DFT results

La3Y2ScTe6 in C2/m, no. 12, neutral scandium-on-lanthanum antisite (Sc_La) (site 1 of 2), 36-atom cell, from the pure elements
functional: r2SCAN
formation energy: 1.52 eV

MgY2CoC in P4/mmm, no. 123, palladium substitutional on cobalt (Pd_Co), 16.7% Pd
functional: PBEsol
DOS within ~0.4 eV of E_F: 0.627 states/eV per atom

MgHgS2 in P1, Ag substituting for Mg (site 1 of 2), 1 in 8
functional: HSE06
substitution energy E_sub: 4.19 eV

gamma-InSe in R3m, Au substituting for In (site 2 of 2), 25% Au
functional: r2SCAN+rVV10
avg. dopant–NN distance (4 neighbors): 2.608 angstrom
relative change in mean atomic volume: 4.334 %

CrWN2 in Cm, no. 8, copper substitutional on chromium (Cu_Cr), 1 in 8
functional: HSE06
DOS within ~0.4 eV of E_F: 0.154 states/eV per atom
spin polarization P close to the Fermi level: 16.36 %
total magnetic moment per cell: 1.949 μB
largest on-site spin moment: 3.029 μB

InGaPSb in I212121, no. 24, neutral antimony-on-phosphorus antisite (Sb_P), 32-atom cell
functional: r2SCAN
mean radial displacement of the defect's first coordination shell (positive outward): 0.192 angstrom
greatest distance moved by any host atom: 0.196 angstrom

La3Ag2Al7 in R-3m, no. 166, copper substitutional on silver (Cu_Ag), 1 in 8
functional: PBEsol
DOS within ~0.4 eV of E_F: 0.419 states/eV per atom

PdAu9Ag2 in P4/mmm, no. 123, neutral missing gold atom (V_Au) (site 3 of 4), 24-atom cell
functional: r2SCAN
greatest distance moved by any host atom: 0.049 angstrom

YRh4Ge2 in P42/mnm
functional: PBEsol
heat of formation: -0.73 eV/atom

MgMnCr4Se8 in I-4m2, no. 119, titanium substitutional on chromium (Ti_Cr), 1 in 8
functional: r2SCAN+rVV10
computed maximum bandgap in the neighbourhood of the Fermi energy: 0.315 eV
computed electronic gap between occupied and empty levels: 0.106 eV

BaPdP in I41md, no. 109
functional: TM
remark: doubtful: it includes the strain energy of another functional's geometry
heat of formation: -0.89 eV/atom

MgZn3S2Se2 in R3m, no. 160, neutral missing sulfur atom (V_S) (next to 4 Zn), 32-atom cell, from the pure elements
functional: PBEsol
formation energy: 3.71 eV